Calculations on orthorhombic B6P4SbAs [C222] with DFT-LDA (remark: doubtful: it includes the strain energy of another functional's geometry) yield an energy of mixing from B3P2As and B3P2Sb in the I-4m2 structure of 7.390 meV/atom.